With TPSSh, we obtain for orthorhombic Sc$_2$MnTeO$_8$ [No. 65] (spins ferromagnetic) a theoretical bandgap of 1.8 eV.

Calculations on rhombohedral Mg$_3$ZnSTe$_3$ [No. 160] with DFT (LDA) yield a direction-averaged hole mass m$_h$ (harmonic mean) of 0.322 m₀.

Calculations on orthorhombic Cu$_4$Al$_4$Se$_7$S [No. 44] with WC (remark: doubtful: it includes the strain energy of another functional's geometry) yield a formation enthalpy of -0.6 eV/atom.

Calculations on Bi2Au2Sn [P3m1] with MACE-MPA-0 (machine-learned potential) (remark: doubtful: it relaxed to a cell whose proportions differ from the given one's by over 8%; without LO-TO splitting) yield a top zone-centre optical mode of 117 cm^-1.